Simulation summary

KLiSO4 [P63]
functional: DFT-r2SCAN
theoretical least direct gap: 6.20 eV

MgRu2O6 [P4_2/mnm]
functional: DFT-r2SCAN
net magnetic moment: 0.00 μB/atom